[RPBE] Zr3Si3N8 in R3 (remark: doubtful: it includes the strain energy of another functional's geometry): formation energy from the elements = -0.9 eV per atom
[DFT (PBEsol)] molybdenum oxide (MoO3) in Cmcm (remark: doubtful: it includes the strain energy of another functional's geometry): formation energy from the elements = -2.1 eV per atom; vs lab value: MoO3 (Pnma): formation enthalpy = -174 kcal/mol (298 K)
[DFT-LDA] indium scandium selenide (InScSe3) in P6_3/mmc: formation energy from the elements = -1.0 eV per atom
[PBE+D3(BJ)] CuGaPCl in Pmm2: formation energy from the elements = -0.2 eV per atom
[PET-OMat-S (machine-learned potential)] intermetallic Mo3Re in P4/mmm: formation energy from the elements = 0.0 eV per atom
[revTPSS] Cu3Co in Imm2 (remark: doubtful: it includes the strain energy of another functional's geometry): formation energy from the elements = 0.1 eV per atom
[DFT (r2SCAN)] hafnium zirconium oxide (Hf3ZrO8) in Pmmm (remark: doubtful: it includes the strain energy of another functional's geometry): formation energy from the elements = -3.8 eV per atom
[rev-vdW-DF2] WTiSe2Te2 in P3m1: formation energy from the elements = -0.5 eV per atom
[DFT (r2SCAN)] potassium palladium fluoride (K2PdF6) in Fm-3m: formation energy from the elements = -2.3 eV per atom; vs lab value: K2PdF6 (phase not stated): formation enthalpy = -2040 kJ/mol, or -2.349 eV/atom (298 K)
[DFT (PBE)] gadolinium copper antimonide (GdCuSb) in P6_3/mmc: formation energy from the elements = -0.7 eV per atom
[DFT (PBEsol)] yttrium silver scandium hydride (YAg2ScH8) in I-4: formation energy from the elements = -0.3 eV per atom
[DFT (PBE)] SiGeO4 in Cmmm: formation energy from the elements = -2.1 eV per atom
[PET-OMat-S (machine-learned potential)] Ta2W4CN5 in P3m1: formation energy from the elements = -0.4 eV per atom
[DFT (PBE)] W3TaS2Se6 in P3m1 (remark: doubtful: it includes the strain energy of another functional's geometry): formation energy from the elements = -0.6 eV per atom
[PBE+D3(BJ)] WMoS3Se in P3m1: formation energy from the elements = -0.9 eV per atom
[DFT (PBEsol)] cadmium beryllium selenide (CdBe4Se5) in I-4m2: formation energy from the elements = -0.7 eV per atom